* PbPd2Y2 (P4/mbm): DFT-PBE density 8.68 g/cm³, energy above competing phases -39 meV/atom, cohesive energy 4.59 eV/atom, states at Fermi level 0.57 per eV per atom
* Ga2Se4Sr (I422): r2SCAN+rVV10 formation energy -1.22 eV per atom